Simulation summary

| formula | space group | theory | net spin moment [μ_B/atom] |
|---|---|---|---|
| Re$_{2}$Ti | P$\bar{3}$m1 | r2SCAN meta-GGA | 0.00 |